First-principles data

the pyrite-type PdSb₂ (100)/cubic CrN (100) interface was studied in r²SCAN+rVV10 (remark: this method failed a lab check: work of separation), where its ideal work of separation equals 0.951 J m-2.
Within r²SCAN+rVV10, the tetragonal Sn (110)/rock-salt LiF (100) interface (remark: this method failed a lab check: work of separation) is found to have an ideal work of separation of 0.229 J m-2.
the orthorhombic P₂O₅ (100)/cubic BeSe (100) interface was studied in r²SCAN+rVV10, where its ideal work of separation equals 0.315 J m-2, its shortest interfacial contact distance equals 1.70 Å and its interfacial dipole shift equals -1.39 eV.
Within r²SCAN+rVV10, the cubic Si (111)/CaFe2O4-type SrIn₂O₄ (001) interface, lattice match 2 is found to have an ideal work of separation of 2.18 J m-2, a shortest interfacial contact distance of 1.71 Å and an interfacial dipole shift of 1.57 eV.
Within r²SCAN+rVV10, a film of CuPd (110) on Sr-terminated SrHfO₃ (101) (remark: this method failed a lab check: a work of adhesion's change between two substrates) is found to have an ideal work of separation of 1.13 J m-2, an interfacial work of adhesion (bounded above by 2γ of the metal) of 1.13 J m-2 and a θc of 115 deg.
the tetragonal NbP (101)/monoclinic Pb₂O₃ (101̄) interface was studied in r²SCAN+rVV10 (remark: this method failed a lab check: work of separation), where its ideal work of separation equals 3.50 J m-2.
the α-Pt₂Si (101)/cubic TbHg (111) interface was studied in r²SCAN+rVV10, where its ideal work of separation equals 3.24 J m-2, its shortest interfacial contact distance equals 2.59 Å and its contact potential difference Φ(Pt₂Si) − Φ(TbHg) equals 2.10 eV.
P6/mmm YSi2(10-11) on P63/mmc MoS2(0001) was studied in r²SCAN+rVV10 (remark: this method failed a lab check: work of separation), where its ideal work of separation equals 0.458 J m-2.
Within r²SCAN+rVV10, Pm-3m BaZrO3(100) on Pm-3m KHgF3(100) is found to have an ideal work of separation of 1.73 J m-2, a shortest interfacial contact distance of 2.05 Å and an interfacial dipole shift of -0.255 eV.
Pmmn Cu3Al(100) on P21/c LaVO4(011) was studied in r²SCAN+rVV10 (remark: this method failed a lab check: work of separation), where its ideal work of separation equals 0.708 J m-2.
Ta(110) on AlF3(01−12) (rhombohedral trifluoride structure) was studied in r²SCAN+rVV10 (remark: this method failed a lab check: a work of adhesion's change between two substrates), where its ideal work of separation equals 1.00 J m-2, its interfacial work of adhesion (bounded above by 2γ of the metal) equals 1.00 J m-2 and its θc equals 130 deg.
Im-3m Na(110) on P42/mnm GeO2(110) was studied in r²SCAN+rVV10 (remark: this method failed a lab check: work of separation), where its ideal work of separation equals 1.72 J m-2.
the bcc Na (110)/hexagonal MnSb (101̄0) interface, lattice match 2 was studied in r²SCAN+rVV10, where its ideal work of separation equals 1.26 J m-2, its shortest interfacial contact distance equals 3.06 Å and its contact potential difference Φ(Na) − Φ(MnSb) equals -1.73 eV.
W(110) on TaN-ended Ta2N(−12−11) (ε-Fe2N structure) was studied in r²SCAN+rVV10, where its ideal work of separation equals 4.82 J m-2, its interfacial work of adhesion (bounded above by 2γ of the metal) equals 4.82 J m-2, its θc equals 76.5 deg and its interfacial distance equals 2.28 Å.
Within r²SCAN+rVV10, the fcc Au (100)/PbFCl-type CaHBr (001) interface (remark: this method failed a lab check: work of separation) is found to have an ideal work of separation of 0.386 J m-2.
Within r²SCAN+rVV10, the 1T'-MoTe₂ (001)/tetragonal LaOBr (001) interface (remark: this method failed a lab check: work of separation) is found to have an ideal work of separation of 0.212 J m-2.